{"compound": "tetragonal (P42/nmc) ZrO2 with Mn on 9.38% of the cation sites and compensating vacancies on 4.69% of the O sites", "system": "stress-free, one quasi-random Zr29Mn3O61 cell", "method": "r2SCAN+rVV10", "remark": "an electronic state is unsure", "Mn effective coordination number": 5.6, "d_mean(Mn), bond length [angstrom]": 2.173, "Zr effective coordination number": 6.7, "d_mean(Zr), bond length [angstrom]": 2.153, "O effective coordination number": 3.5, "d_mean(O), bond length [angstrom]": 2.155}
{"compound": "Mn-doped orthorhombic Pbcn Hf0.5Zr0.5O2 with 3.12% of cation sites doped and charge-compensating O vacancies on 1.56% of O sites", "system": "stress-free, one quasi-random Zr16Hf15MnO63 cell", "method": "r2SCAN+rVV10", "Mn effective coordination number": 4.9, "d_mean(Mn), bond length [angstrom]": 2.097, "Hf effective coordination number": 5.7, "d_mean(Hf), bond length [angstrom]": 2.078, "Zr effective coordination number": 5.7, "d_mean(Zr), bond length [angstrom]": 2.092}
{"compound": "polar orthorhombic (Pca21) HfO2 with Mn on 3.12% of the cation sites and compensating vacancies on 1.56% of the O sites", "system": "stress-free, one quasi-random Hf31MnO63 cell", "method": "r2SCAN+rVV10", "Mn effective coordination number": 5.6, "d_mean(Mn), bond length [angstrom]": 2.162, "Hf effective coordination number": 6.7, "d_mean(Hf), bond length [angstrom]": 2.128, "O effective coordination number": 3.4, "d_mean(O), bond length [angstrom]": 2.128}